Simulation summary

## Ga₁₂MgSc₃ (space group P4/mmm)
DFT (r2SCAN) results
mean Bader basin volume (Sc): 11.3 Å³
mean Bader basin volume (Mg): 5.9 Å³
mean Bader basin volume (Ga): 19.5 Å³